DFT results

Task: estimate the DFT-PBEsol result for orthorhombic NbTi3CN3 (space group Pmm2).
Answer: Debye temperature ΘD from the average sound velocity 874.3 K

Q: What does hybrid DFT (HSE06) give for tetragonal Ga2Mn2La (space group I4/mmm) (remark: not the ground state)?
A: The minimum optical phonon frequency ω_min at the Γ point (imaginary modes negative) is 100.6 1/cm.

Task: estimate the rev-vdW-DF2 result for SiC (space group Cmmm) (+0.8% biaxial strain in the (001) plane).
Answer: minimum optical phonon frequency ω_min at the Γ point (imaginary modes negative) 248.0 1/cm

Task: estimate the HSE12s+SOC result for YTaN2 (space group R-3m).
Answer: density of electronic states g(E) within roughly 0.2 eV on either side of the Fermi level 0.270 states/eV per atom and ⟨vF⟩ 7.000 10⁵ m/s

Task: estimate the vdW-DF-cx result for Sc2Cd (space group P63/mmc).
Answer: density of electronic states g(E) within roughly 0.2 eV on either side of the Fermi level 0.819 states/eV per atom

Task: estimate the HISS result for cubic AgAuCaLa (space group F-43m) (remark: without LO-TO splitting).
Answer: highest Γ-point phonon frequency 172 1/cm

Q: What does hybrid DFT (HSE06) give for cubic AlLiIrZr (space group F-43m)?
A: The V/N is 15 A^3/atom.

Task: estimate the DFT-PBEsol result for orthorhombic GaInAg (space group Ima2) (in the AgInSn lattice).
Answer: density of electronic states g(E) within roughly 0.2 eV on either side of the Fermi level 0.430 states/eV per atom, polarization-averaged intraband plasma energy 6.972 eV and directionally averaged resistivity–mean free path product 10.57 10⁻¹⁶ Ω m²

Q: What does MACE-MPA-0 (machine-learned potential) give for Au3ZnAl2 (space group P4/mmm)?
A: The V/N is 16 A^3/atom.

Q: What does DFT (r2SCAN) give for trigonal RhIrSrO6 (space group P312)?
A: The second-order elastic constant C44 is 38.07 GPa and the largest atomic spin magnetic moment is 0.843 μ_B.

Q: What does hybrid DFT (HSE06) give for Mg4CuAg3Sb4 (space group P-43m)?
A: The density of electronic states g(E) within roughly 0.4 eV on either side of the Fermi level is 0.099 states/eV per atom.

Q: What does PET-OMat-S (machine-learned potential) give for Al7PAs6 (space group R3m)?
A: The second-order elastic constant C44 is 36.14 GPa, the Poisson's ratio (Voigt–Reuss–Hill average) is 0.253, the empirical Vickers hardness estimate is 6.174 GPa, the vL (polycrystal) is 6.004 km/s, the shear sound speed (polycrystalline) is 3.452 km/s and the Debye temperature ΘD from the average sound velocity is 400.6 K.